Computed values

[r2SCAN+rVV10] clean Si(001)-2×1, band of the bend of SiH bonded to two Cl and Ge (the lower in wavenumber of 2 such; one mode per cell) at the reacting site after the step SiH2Cl2(g) → SiHCl2* + H* (at the two atoms of one dimer (bare Si and bare Ge)), 2.4 nm² cell (remark: the product may have lower forms): harmonic vibrational wavenumber ν̃ = 736 1/cm, harmonic band position after H → D exchange = 560 1/cm
[r2SCAN+rVV10] hydroxylated α-cristobalite SiO₂(101) (single silanols, 4.9 OH/nm²), band of the O-H stretch of OH bonded to Hf and Si (one mode per cell) at the reacting site before the step Hf-O-H* + SiH3(NiPr2) → Hf-O-SiH3* + HNiPr2 (earlier: HfCl4 binds at O-H and loses Cl as HCl, then H2O replaces the grafted group's Cl with OH, releasing HCl (three times)), cell area 1.6 nm² (remark: such values missed their lab check in r2SCAN+rVV10): harmonic vibrational wavenumber ν̃ = 3693 1/cm, band position with Morse anharmonic correction = 3501 1/cm, harmonic band position after H → D exchange = 2688 1/cm